Simulation summary

At the one-shot HSE06 on r2SCAN+rVV10 orbitals and geometries level, a free-standing (001) film of 8 cation layers cut from polar orthorhombic (Pca21) HfO2 (polar axis c, in-plane lattice relaxed, with areas as cut, bare, faces named by its polarization as cut) (remark: not checked against measurements; the film left that phase as it relaxed, and what it became depends on the search) shows a surface excess energy per unit area relative to the parent crystal, averaged over both sides of 1.120 J m⁻² and an energy with respect to the bulk monoclinic (P21/c) phase of 300.7 meV per cation. At the PBEsol on r2SCAN+rVV10 geometries level, a free-standing Hf0.5Zr0.5O2 slab (parent phase: tetragonal P42/nmc, orientation: (110), cation layers: 6) (indexing cell 3.6 × 3.6 × 5.2 Å, alternate-plane Hf/Zr order, substitution per face: 1 × (2 Cl for one O) per 26 Å²) (remark: not checked against measurements; the film left that phase as it relaxed, and what it became depends on the search) shows an excess energy normalised to surface area, averaged over both sides, taking the crystal and free HCl and H2O at 0 K as zero of 0.814 J m⁻², an E_form referenced to monoclinic P21/c bulk and free molecular HCl and H2O at 0 K of 328.7 meV per cation, a ΔE_rxn per O exchanged for 2 Cl (clean-slab reference, HCl consumed, H2O formed, negative if favored) of -1.717 eV and an absolute value of the vacuum-level discontinuity across the film of 0.00 eV. At the LDA on r2SCAN+rVV10 geometries level, a free-standing (110) film of 2 cation layers cut from tetragonal (P42/nmc) ZrO2 (indexed on a 3.6 × 3.6 × 5.2 Å cell, with 2 × (O replaced by 2 F) on each face per 26 Å² cell) (remark: not checked against measurements; the film left that phase as it relaxed, and what it became depends on the search) shows an excess energy normalised to surface area, averaged over both sides, taking the crystal and free HF and H2O at 0 K as zero of -1.517 J m⁻², an E_form referenced to monoclinic P21/c bulk and free molecular HF and H2O at 0 K of -1197.9 meV per cation and an absolute value of the vacuum-level discontinuity across the film of 0.00 eV.